Simulation summary

crystal & symmetry & functional & G [GPa] & Young's modulus of elasticity [GPa] \\
\hline
Cu2WO4 & Cmc21 & r²SCAN+U & 34 & 90 \\
In$_4$Mg$_4$SiTe$_{12}$ & I$\bar{4}$, #82 & r²SCAN+rVV10 & 14 & 37 \\
Pd5Cd & Cmmm & DFT-r2SCAN & 49 & 134 \\
AgBa$_4$NaAs$_2$Te$_2$ & Pmmn, #59 & r²SCAN+rVV10 & 22 & 55 \\